Calculated properties

| Crystal | Symmetry | Functional | Vibrationally corrected r²SCAN volume at 300 K [Å³/atom] |
|---|---|---|---|
| Al3CoO6 | R32, No. 155 | r2SCAN, at 300 K with vibrations | 8.58 |
| Li26AgBi9 | P63/mcm | r2SCAN+rVV10, at 300 K with vibrations | 21.46 |
| SnCa2S4 | Pbam, No. 55 | r2SCAN+rVV10, at 300 K with vibrations | 22.87 |
| Al2CuAgS4 | I-4, No. 82 | r2SCAN, at 300 K with vibrations | 19.94 |